Computed values

The neutral point defect V_Ga in CuAu-I-type Ga₂SbAs (32-atom supercell) was studied in DFT (r2SCAN), where its calculated HOMO-LUMO gap equals 0.000 eV. the (11-20) rhombohedral CdSnTe₂ surface (R-3m) (thickness t = 8.6 Å) was studied in PBE+D3(BJ), where its DOS within ~0.2 eV of E_F equals 0.123 states/eV per atom.